Simulation summary

orthorhombic IrSi in Pnma, No. 62, random distribution of silicon vacancies, 6.0 per 100 lattice sites, or 12% of the Si sites; PBEsol (remark: a cell changed shape, which a film might not allow); minimum Si–Si nearest-neighbor distance: 2.54 Å; minimum Si–Ir nearest-neighbor distance: 2.31 Å; minimum Ir–Ir nearest-neighbor distance: 2.68 Å
cubic CoSi in P2₁3, No. 198, random distribution of silicon vacancies, 3.1 per 100 lattice sites, or 6% of the Si sites, begun with parallel moments; PBEsol; minimum Si–Si nearest-neighbor distance: 2.58 Å; minimum Si–Co nearest-neighbor distance: 2.15 Å; minimum Co–Co nearest-neighbor distance: 2.49 Å
tetragonal W₅Si₃ in I4/mcm, No. 140, random distribution of silicon vacancies, 6.2 per 100 lattice sites, or 17% of the Si sites; PBEsol; minimum Si–Si nearest-neighbor distance: 2.43 Å; minimum Si–W nearest-neighbor distance: 2.44 Å; minimum W–W nearest-neighbor distance: 2.41 Å
cubic Mo₃Si in Pm-3n, No. 223, random distribution of silicon vacancies, 12.0 per 100 lattice sites, or 48% of the Si sites; PBEsol; minimum Si–Si nearest-neighbor distance: 4.05 Å; minimum Si–Mo nearest-neighbor distance: 2.64 Å; minimum Mo–Mo nearest-neighbor distance: 2.31 Å